{"formula": "4Ha-TaSe2", "case": "substitutional vanadium on the Ta site (site 1 of 3), 1 in every 12 substituted", "xc": "r2SCAN+D3(BJ)", "remark": "doubtful: the cells may be in different spin or electronic states, so their differences needn't come from the stated change", "substitution energy [eV]": -0.13}
{"formula": "K2NbCl6", "sg": "P4/mnc", "case": "I_Cl (1-fold site), 1 in every 24 substituted", "xc": "SevenNet-l3i5 (machine-learned potential)", "substitution energy [eV]": 0.94}
{"formula": "delafossite YCuO2", "sg": "R-3m", "case": "Sc_Cu, 1 in every 7 substituted", "xc": "PBEsol", "substitution energy [eV]": -1.64}
{"formula": "Ti4NbGa3", "sg": "I4/mmm", "case": "Ge_Ga (14-fold site), 1 in every 12 substituted", "xc": "PBEsol", "substitution energy [eV]": -0.01}
{"formula": "BaSrMn2O5", "sg": "P4/mmm", "case": "Ti_Mn, 1 in every 8 substituted", "xc": "PBEsol", "remark": "not the ground state", "substitution energy [eV]": -4.11}
{"formula": "β-Nb2C", "sg": "P-31m", "case": "Cr_Nb, 1 in every 18 substituted", "xc": "r2SCAN", "substitution energy [eV]": 1.51}
{"formula": "TiNb5C2N4", "sg": "P1", "case": "B_C (next to 6 Nb), 1 in every 8 substituted", "xc": "r2SCAN+D3(BJ)-ATM", "remark": "doubtful: it includes the strain energy of another functional's geometry", "substitution energy [eV]": 0.23}
{"formula": "Ge2N2O", "sg": "Cm", "case": "Se_Ge, 1 in every 12 substituted", "xc": "HSE06", "substitution energy [eV]": 5.09}
{"formula": "Cd3ZnS2Se2", "sg": "Cmm2", "case": "Sb substituting for Se, 1 in 8", "xc": "AM05", "remark": "doubtful: it includes the strain energy of another functional's geometry", "substitution energy [eV]": 2.41}
{"formula": "eta-Ti3Cu3O", "case": "Ag_Ti, 1 in every 12 substituted", "xc": "r2SCAN", "substitution energy [eV]": 1.62}
{"formula": "Zr4S5SeTe2", "sg": "Pm", "case": "As substituting for S (site 5 of 5), 1 in 15", "xc": "optB88-vdW", "remark": "doubtful: it includes the strain energy of another functional's geometry", "substitution energy [eV]": 2.19}
{"formula": "Bi2Si3O9", "sg": "P6_3/m", "case": "Hg_Bi, 1 in every 4 substituted", "xc": "MACE-MPA-0 (machine-learned potential)", "substitution energy [eV]": 4.33}
{"formula": "MgB7", "sg": "C2/m", "case": "Sn_Mg (12-fold site), 1 in every 8 substituted", "xc": "MACE-MPA-0 (machine-learned potential)", "substitution energy [eV]": 4.17}
{"formula": "SrPt4P6", "sg": "C2/c", "case": "As_P (site 3 of 3), 1 in every 24 substituted", "xc": "r2SCAN", "substitution energy [eV]": 0.39}
{"formula": "Ti2Co6B", "sg": "Fm-3m", "case": "Pd substituting for Co, 1 in 24", "xc": "PBEsol", "substitution energy [eV]": 0.18}
{"formula": "RuNbO4", "sg": "P-42_1m", "case": "N_O (next to 1 Nb and 2 Ru), 1 in every 16 substituted", "xc": "SevenNet-l3i5 (machine-learned potential)", "substitution energy [eV]": 2.78}